Simulation summary

At the r2SCAN level, a neutral barium monovacancy in hexagonal Al2 Ba1 O4 in P6₃22, #182 (Ba-rich conditions) shows an unrelaxed E_form of 11.24 eV and a net magnetic moment change Δμ of 2 μB. According to r²SCAN+rVV10, a (101̄1)-oriented surface of trigonal Bi2 Ca1 Mg2 in P3̄m1, #164 (top layer Mg, then Bi, from the bulk band edges) has a valence band maximum below the vacuum level of 3.74 eV. At the HSE06 level, carbon replacing oxygen complexed with carbon replacing oxygen in beta-Ga₂O₃ in C2/m, #12 (remark: the host may rearrange around C_O(+2)) shows a binding energy of the complex for C_O (q = 0) + C_O (q = +2) → (C_O-C_O) (q = +2) (isolated defects minus complex) of 3.41 eV. At the r²SCAN+rVV10 with HSE06 band edges level, nitrogen replacing tellurium in wurtzite MgTe shows a number of unpaired electrons in the +3 charge state of 0.00, a number of unpaired electrons in the 0 charge state of 1 and a number of unpaired electrons in the -1 charge state of 0.00. At the r²SCAN+rVV10 with HSE06 band edges level, Se vacancy in PbSe2 in Pa-3 (in the growth that favours it most) (remark: further charges may be stable; From another starting structure this defect rearranged the whole cell, so a lower form exists, its energies are upper limits, and its levels may be wrong) shows an E_form (E_F at midgap) of 0.33 eV. At the HSE06 level, a selenium monovacancy in orthorhombic Cd2 Se3 Zn1 in Imm2, #44 (2b (0, 0.5, 0.72)) shows a transition level ε(2+/0) measured from the VBM of 1.25 eV and a transition level ε(2+/0) measured down from the CBM of 0.46 eV. At the r²SCAN with HSE06 band edges level, sulfur replacing oxygen in orthorhombic O7 P2 Zr1 in Pnnm, #58 (8h position, fractional coordinates 0.2, 0.93, 0.27) (remark: further charges may be stable; The perfect crystal gains by a distortion that a defect or a carrier set off in another calculation, so it is probably unstable at 0 K, and these numbers are for the undistorted form) shows a zero-phonon line for electron capture in charge state +1 of 4.59 eV, a reorganization energy for electron capture by the q = +1 defect of 1.14 eV, an average phonon energy for electron capture in charge state +1 of 79 meV, a lower limit of the Huang-Rhys parameter for electron capture at q = +1 of 14.4, a classical nonradiative multiphonon (NMP) barrier for electron capture in charge state +1 of 2.62 eV and a PL peak position for radiative electron capture by the +1 charge state of 3.45 eV. At the r²SCAN on a learned potential's paths level, vacancy-mediated oxygen self-diffusion in tetragonal Ba3 In2 O6 in I4/mmm, #139 (ion charge: -2, path: the easiest) shows a migration barrier of 0.60 eV. According to HSE06, substitutional zinc complexed with substitutional zinc in diamond cubic Si in Fd3̄m, #227 has a transition level ε(1+/0) measured from the VBM of 0.02 eV, a transition level ε(1+/0) measured down from the CBM of 1.12 eV, a transition level ε(0/1-) measured from the VBM of 0.29 eV, a transition level ε(0/1-) measured down from the CBM of 0.86 eV, a transition level ε(1-/2-) measured from the VBM of 0.59 eV and a transition level ε(1-/2-) measured down from the CBM of 0.56 eV. At the r²SCAN+rVV10 with HSE06 band edges level, the cadmium self-interstitial in cubic Be1 Cd3 Te4 in P4̄3m, #215 shows a zero-phonon line for electron capture in charge state +1 of 1.06 eV, a reorganization energy for electron capture by the q = +1 defect of 0.36 eV, an average phonon energy for electron capture in charge state +1 of 21 meV, a lower limit of the Huang-Rhys parameter for electron capture at q = +1 of 16.8, a classical nonradiative multiphonon (NMP) barrier for electron capture in charge state +1 of 0.35 eV and a PL peak position for radiative electron capture by the +1 charge state of 0.71 eV. At the r2SCAN level, a (101)-oriented surface of tetragonal B2 Co2 Y1 in I4/mmm, #139 (top layer B, then Co) shows an outward relaxation of surface B atoms relative to the slab center of -0.13 Å. At the r²SCAN with HSE06 band edges level, hydrogen at an interstitial site in wurtzite BN (growth conditions giving the lowest defect formation energy) (remark: further charges may be stable) shows a formation energy (charge +1, Fermi level at VBM) of 2.31 eV, a formation energy (charge 0, Fermi level at VBM) of 6.02 eV and a formation energy (charge -1, Fermi level at VBM) of 9.72 eV.